First-principles data

compound, space group, case, theory, remark, result
TeSe3O, P1, +2% (010) biaxial strain, GGA-PBEsol, -, E_strain 1.446 meV/atom; direction-averaged in-plane stress σ_ip (positive for tension) 0.445 GPa
Lu2Ac2Te5S, Cm, -0.8% (010) biaxial strain, GGA-PBEsol, -, E_strain 1.265 meV/atom; direction-averaged in-plane stress σ_ip (positive for tension) -0.811 GPa
Fr6H2BrCl3, Cm, -3% (100) biaxial strain, GGA-PBEsol, -, E_strain 3.511 meV/atom; direction-averaged in-plane stress σ_ip (positive for tension) -0.468 GPa
Si2CGe, P3m1, +1.6% (0001) biaxial strain, GGA-PBEsol, -, E_strain 4.256 meV/atom; direction-averaged in-plane stress σ_ip (positive for tension) 3.000 GPa
AlGa2ScN4, Pmm2, +2% uniaxial strain parallel to [100], N12, -, E_strain 3.466 meV/atom; uniaxial stress σ (positive in tension) 4.846 GPa
hexagonal gallium(II) sulfide, -, +2.25% uniaxial strain parallel to [0001], r2SCAN+D4, -, E_strain 1.232 meV/atom; uniaxial stress σ (positive in tension) 0.750 GPa
B2NP, P-4m2, +1.2% biaxial strain in the (110) plane, GGA-PBEsol, -, E_strain 4.023 meV/atom; direction-averaged in-plane stress σ_ip (positive for tension) 6.290 GPa
magnesium boron nitride (Mg3BN3), P4/mmm, under +3.6% shear between [110] and [001], rSCAN, -, E_strain 1.304 meV/atom; shear component of the stress tensor 1.125 GPa
ZrAg3NaSe4, P-43m, "(111) plane strained biaxially by +2%, remaining dimensions unchanged", GGA-PBEsol, -, E_strain 4.928 meV/atom; direction-averaged in-plane stress σ_ip (positive for tension) 1.413 GPa
FeMnNb4Ta4, Cmmm, +0.8% uniaxial strain parallel to [010], r2SCAN+SOC, doubtful, E_strain 0.950 meV/atom
wurtzite zinc selenide, P63mc, +2% (11-20) biaxial strain, PET-OMat-S (machine-learned potential), -, E_strain 6.109 meV/atom; direction-averaged in-plane stress σ_ip (positive for tension) 2.069 GPa
IGZO (InGaZnO4), R3m, -2% uniaxial strain parallel to [0001], r²SCAN, -, E_strain 2.771 meV/atom; uniaxial stress σ (positive in tension) -3.759 GPa
Cs4TlI4Cl, I4, "+1.6% uniaxial strain along [100], other dimensions held", LDA, -, E_strain 1.209 meV/atom; uniaxial stress σ (positive in tension) 0.490 GPa
AlIn3N4, P-43m, -1% (001) biaxial strain, r²SCAN, -, E_strain 1.697 meV/atom; direction-averaged in-plane stress σ_ip (positive for tension) -1.821 GPa
InScY2N4, Cmmm, -3% uniaxial strain parallel to [010], optB88-vdW, -, E_strain 9.830 meV/atom; uniaxial stress σ (positive in tension) -7.901 GPa
GaSnSb, P-3m1, "+3% uniaxial strain along [1-100], other dimensions held", HSE, -, E_strain 7.178 meV/atom; uniaxial stress σ (positive in tension) 2.403 GPa